crystal & symmetry & theory & remark & result \\
\hline
Cu$_2$Fe$_2$Co$_2$SnGe$_3$ & Pmm2 & GGA-PBEsol & - & energy of mixing ΔE$_{mix}$ (reference states: CuFeCoGe$_2$ and CuFeCoSn$_2$, both in space group Pmma) 21.76 meV/atom; Poisson's ratio (Voigt–Reuss–Hill average) 0.292; longitudinal wave speed c$_L$ in a polycrystal 5.469 km s⁻¹; polycrystalline transverse sound velocity 2.963 km s⁻¹; elastic Debye temperature θ$_D$ 417.8 K \\
Cu$_2$Fe$_2$Co$_2$Sn$_3$Ge & Pmm2 & AM05 & doubtful: it includes the strain energy of another functional's geometry & energy of mixing ΔE$_{mix}$ (reference states: CuFeCoGe$_2$ and CuFeCoSn$_2$, both in space group Pmma) 19.84 meV/atom \\